{"formula": "amorphous Al0.6Sc0.4O1.5 on 4H-SiC", "xc": "dielectric-dependent PBE0", "remark": "a learned potential made the glass", "calculated insulator gap [eV]": 6.513}